[RPBE] Li at the fcc Cu Σ5 (310)[001] symmetric tilt GB, 0.81 nm² per solute atom (remark: only its sign in r2SCAN was checked against measurements): Rice-Wang change in the work of separation per solute atom (negative if embrittling) (solute at its most stable site on either fracture surface) = -0.31 eV